- Ti2NbC2 in C2/c: r²SCAN ρ × λ (worst axis) 18.4 ×10⁻¹⁶ Ω m²
- La₂Zn₇Ga in P4̄m2, tetragonal: r²SCAN ρ × λ (worst axis) 21.0 ×10⁻¹⁶ Ω m²
- SrAg₂Ge₂ in I4/mmm, tetragonal: r²SCAN ρ × λ (worst axis) 18.5 ×10⁻¹⁶ Ω m²
- Sr2NiRh3Sn4 in P-4m2: r²SCAN ρ × λ (worst axis) 36.4 ×10⁻¹⁶ Ω m²
- Hf₂N in R3̄m, rhombohedral: r²SCAN ρ × λ (worst axis) 24.4 ×10⁻¹⁶ Ω m²
- Pd₆Zn₂Si in P6̄2m, hexagonal: r²SCAN ρ × λ (worst axis) 12.4 ×10⁻¹⁶ Ω m²
- Fe₄Pd₄Pt in I4/mmm, tetragonal: r²SCAN ρ × λ (worst axis) 12.4 ×10⁻¹⁶ Ω m², transport spin polarization 72 %
- In₁₂Sn₃Bi in P4/mmm, tetragonal: r²SCAN ρ × λ (worst axis) 14.8 ×10⁻¹⁶ Ω m²
- Y₃RhIr₂ZnIn₂ in Amm2, orthorhombic: r²SCAN ρ × λ (worst axis) 28.4 ×10⁻¹⁶ Ω m²
- TaVW₄ in P4/mmm, tetragonal: r²SCAN ρ × λ (worst axis) 13.0 ×10⁻¹⁶ Ω m²
- BaPd₂PtGa₄ in R3̄m, rhombohedral: r²SCAN ρ × λ (worst axis) 47.0 ×10⁻¹⁶ Ω m²
- Pt₁₂InSn₃ in P4/mmm, tetragonal: r²SCAN ρ × λ (worst axis) 36.6 ×10⁻¹⁶ Ω m²
- Hf₂SnN MAX phase in P6₃/mmc, hexagonal: r²SCAN ρ × λ (worst axis) 27.8 ×10⁻¹⁶ Ω m²
- Zr₂TiPd₄As₄ in Pm, monoclinic: r²SCAN ρ × λ (worst axis) 177 ×10⁻¹⁶ Ω m²
- Ba₂Mg₄ZnGa₃ in P4̄m2, tetragonal: r²SCAN ρ × λ (worst axis) 24.2 ×10⁻¹⁶ Ω m²
- Sc₆Ru₂Bi in Immm, orthorhombic: r²SCAN ρ × λ (worst axis) 34.8 ×10⁻¹⁶ Ω m²